Computed values

| Crystal | System | Functional | Remark | Result |
|---|---|---|---|---|
| Si(111), with one H on each top Si atom | etch step (*Si)SiHCl2 + HF(g) + H2O(g) → *SiH + H2O(g) + SiHCl2F(g) (HF breaking the last Si-Si back bond, with H2O as the proton's relay), 1.15 nm² cell | r2SCAN+rVV10 | - | change in the cell's outward dipole (at the transition state, from the surface before the step) 0.18 e Å; Hirshfeld charge of the reacting F atom (at the transition state) -0.21 e; Hirshfeld charge of the reacting O atom (at the transition state) -0.07 e; change in the cell's outward dipole (after the step, with any gaseous product gone, from the surface before the step) 0.16 e Å |
| α-quartz SiO$_{2}$(0001) with 9.7 × 10¹⁴ F atoms/cm² | etch step (*O)2SiF2 + HF(g) → (*O)SiF3 + *OH (HF breaking the Si-O back bond), 1.44 nm² supercell | r2SCAN+rVV10 | - | change in the cell's outward dipole (at the transition state, from the surface before the step) -0.09 e Å; change in the cell's outward dipole (with the products adsorbed, from the surface before the step) -0.04 e Å |
| H-covered Si(001)-2×1 | reaction GeH3SiH3(g) + H* → SiH3* + GeH4(g) (exchange with a surface group; the two bonds swap partners) at a surface Ge atom next to Ge, 2.36 nm² cell | r2SCAN+rVV10 | - | change in the cell's outward dipole (at the transition state, from the surface before the step) 0.21 e Å; Hirshfeld charge of the reacting H atom (at the transition state) -0.04 e; Hirshfeld charge of the reacting Si atom (at the transition state) 0.27 e; change in the cell's outward dipole (after the step, with any gaseous product gone, from the surface before the step) 0.02 e Å |
| amorphous Si3N4 with 4.3 NH2 and 4.3 NH per nm² | etch step (*N)3SiF + HF(g) → (*N)2SiF2 + *NH (HF breaking the Si-N back bond, with a neighbouring group of the surface as the proton's relay), at the Si that starts bonded to F at 1.61, N at 1.74, N at 1.74 and N at 1.75 Å, whose 1.74 Å bond breaks, 1.16 nm² cell | r2SCAN+rVV10 | one patch of a glass that a learned potential made; one site of one small amorphous model; the saddle covers only a later part of the step; the surface is metastable, as it has a lower form | change in the cell's outward dipole (at the transition state, from the surface before the step) -0.03 e Å; Hirshfeld charge of the reacting Si atom (at the transition state) 0.53 e; Hirshfeld charge of the reacting F atom (at the transition state) -0.17 e |
| slab of Ge(111) whose top-layer atoms are each capped with one Cl | etch step (*Ge)3GeCl + H2O(g) → (*Ge)2GeCl(OH) + *GeH (H2O breaking the Ge-Ge back bond), 1.25 nm² supercell | r2SCAN+rVV10 | - | change in the cell's outward dipole (at the transition state, from the surface before the step) 0.09 e Å; Hirshfeld charge of the reacting O atom (at the transition state) -0.21 e; Hirshfeld charge of the reacting H atom (at the transition state) -0.01 e; change in the cell's outward dipole (with the products adsorbed, from the surface before the step) 0.11 e Å |